First-principles data

formula, space group, method, ΔE_f [eV per atom]
MnFe2Co2, "P-1, No. 2", MACE-MPA-0 (machine-learned potential), 0.0